DFT results

Nb-Al-Mo compound Nb2AlMo in Fm-3m / LDA / density of states within about 0.4 eV of the Fermi level 0.906 states/eV per atom
Sr6RhPt in P-31c, Ag substituting for Pt, 1 in 4 / HLE17 / density of states within about 0.4 eV of the Fermi level 0.675 states/eV per atom
Zr-Pd-Bi compound ZrPd6Bi in P4/mmm, Pb on the Bi site (PbBi), sublattice concentration 1/4 / LDA / density of states within about 0.4 eV of the Fermi level 0.388 states/eV per atom
Hf2Cu2GeSiBiSb in I2_12_12_1 / r2SCAN+SOC / density of states within about 0.4 eV of the Fermi level 0.227 states/eV per atom
manganese nickel selenide (MnNiSe3) in R-3 / PBEsol (remark: not the ground state) / density of states within about 0.4 eV of the Fermi level 0.774 states/eV per atom / spin polarisation near the Fermi level -25.97 % / largest spin moment on one atom 2.304 μB / energy of mixing from Ni2Se3 and Mn2Se3 in the R-3 structure 26.12 meV/atom
Nb-Ru-Ir compound Nb3Ru7Ir2 in P-4m2, neutral vacant Ru site (VRu) (site 1 of 4), 48 atoms/cell / r2SCAN / density of states within about 0.4 eV of the Fermi level 0.941 states/eV per atom
scandium indium oxide (Sc3InO2) in Pmmn, Ge on the In site (GeIn), sublattice concentration 1/4 / HSE12 / density of states within about 0.4 eV of the Fermi level 0.212 states/eV per atom
hafnium vanadium phosphide (HfV2P) in Cmcm, neutral vacant P site (Va_P), 24 atoms/cell / r2SCAN / density of states within about 0.4 eV of the Fermi level 0.669 states/eV per atom
Pt-Pd compound Pt3Pd13 in Amm2, neutral Pt-on-Pd antisite defect (PtPd) (site 7 of 7), 32 atoms/cell / PBEsol / density of states within about 0.4 eV of the Fermi level 1.648 states/eV per atom
Nb4Ga2BC in P-31m / revTPSS / density of states within about 0.4 eV of the Fermi level 0.368 states/eV per atom
Pd-Cu-Sn compound Pd4Cu3Sn2 in C2/m, neutral vacant Sn site (VSn), 36 atoms/cell / PBEsol / density of states within about 0.4 eV of the Fermi level 0.348 states/eV per atom
Sc5SiS5 in C2/m, Y on the Sc site (YSc) (site 1 of 3), sublattice concentration 1/20 / HSE06 / density of states within about 0.4 eV of the Fermi level 0.184 states/eV per atom